crystal & space group & system & method & remark & result \\
\hline
gas-phase oxidative addition of CH$_3$CH$_2$I to Ir(CH$_2$CHCH$_2$)(CO)$_3$ to form Ir(CH$_2$CHCH$_2$)(C$_2$H$_5$)I(CO)$_3$ & - & - & PW6B95-D3(BJ)//ωB97X-D3(BJ) & the same calculation in ωB97M-V missed its lab check on transition metals' reaction enthalpies & reaction enthalpy at 298 K -38.4 kJ/mol \\
AlN(10-10), with one NH2 on each top Al and one H on each top N & - & band of the rock of CH3 bonded to C (mixed with the rock of CH2 bonded to C and N; the lower in wavenumber of 2 such; 2 modes per cell) at the reacting site after the step N-H* + Hf(NEtMe)4 → N-Hf(NEtMe)3* + HNEtMe, 0.9 nm² cell & PBEsol & not checked against measurements; the product may have lower forms & infrared intensity (per cell, field normal to the surface) 1.3 km/mol \\
inverse spinel O$_4$SnZn$_2$ & P4$_1$22 & Ti dopant on a Sn site & r2SCAN & this charge state isn't settled & distance from the Ti atom to its nearest neighbour, O (charge +1) 1.84 Å; displacement of the Ti atom from the lattice site (charge +1) 0.16 Å \\
aluminum phosphide AlP & F$\bar{4}$3m & (110) face, 19.4 Å slab, relaxed in the 1×1 cell, cut between atomic planes 1.94 Å apart, with Al and P outermost on both sides, for the Al atom 0.61 Å below the outermost atom & r2SCAN & - & outward displacement from the bulk site -0.44 Å; lateral displacement from the bulk site 0.38 Å; Bader charge 2.02 e; shortest Al-P distance 2.311 Å \\
luzonite-type AlAs$_4$Ga$_3$ & - & Sn dopant on a Ga site, an ordered alloy & DD-RSH-CAM & this method missed its lab check & highest stable charge 1 e; lowest stable charge 0.00 e \\
H$_2$* on H-precovered Ir(211), 9.1 H nm⁻² & - & 1.09 nm² cell & r2SCAN+rVV10//rev-vdW-DF2 & the same calculation in rev-vdW-DF2 missed its lab check on clean surfaces & adsorption energy (negative if bound) -0.07 eV \\
zinc-blende GaP & F-43m & interstitial S, in the lowest form on its migration path & r2SCAN & not checked against measurements & lowest principal value of the elastic dipole (positive if it expands the crystal) (charge 0) 4.8 eV; middle principal value of the elastic dipole (positive if it expands the crystal) (charge 0) 6.9 eV; highest principal value of the elastic dipole (positive if it expands the crystal) (charge 0) 24.5 eV \\
zinc blende AsGa & F$\bar{4}$3m & Pd dopant on a Ga site, net spin 2 μB at charge -1 and 1 μB at charge -2 & HISS & the spin is unsure; this method missed its lab check & transition level above valence band (-1/-2) 1.23 eV; transition level below conduction band (-1/-2) 0.49 eV \\
a-Ta$_2$O$_5$ with OH coverage of 4.7 nm⁻² & - & C atom (in C4H10AlO; bonded to H, O and 2 C) of the adsorbed product of the step O-H* + AlMe2(OiPr) → O-AlMe(OiPr)* + CH4, coverage 0.79 per nm² & HSE06 ΔSCF on r2SCAN+rVV10 geometries & not checked against measurements; one small patch, and a learned potential made the glass; the surface is metastable, as it has a lower form; the product may have lower forms & core-level C 1s binding-energy shift (relative to C bonded to H, O and 2 C in gaseous AlMe2(OiPr)) -1.08 eV \\
(100)-oriented Si$_{0.5}$Ge$_{0.5}$ with a 2×1 surface whose dimer atoms each carry one H & - & etch step (*Ge)2GeH2 → the surface without it + GeH2(g) (GeH2 leaving; once the site has reacted with 1 H2), 1.22 nm² cell & HSE06-D3(BJ)//r2SCAN+rVV10 & r2SCAN+rVV10 missed its lab check on barriers; no saddle was found; one random arrangement of the alloy & activation barrier 4.17 eV \\
α-AlF3(01-12) at its sixfold site & - & ligand transfer F* + In(CH3)3 → CH3* + InF(CH3)2, which hands CH3 to a top Al atom (originally bonded to 6 F), 1.92 nm² cell & r2SCAN+rVV10 & - & C-Al distance at the transition state (a bond that the reaction forms) 2.48 Å; In-F distance at the transition state (a bond that the reaction forms) 2.27 Å; In-C distance at the transition state (a bond that the reaction breaks) 2.29 Å; F-Al distance at the transition state (a bond that the reaction breaks) 1.76 Å; lower bound on the transition state's imaginary frequency 163 cm-1 \\
rutile (O$_2$Ti) & - & Al dopant on a Ti site & DD-RSH-CAM & this method missed its lab check & highest stable charge 1 e; lowest stable charge -1 e \\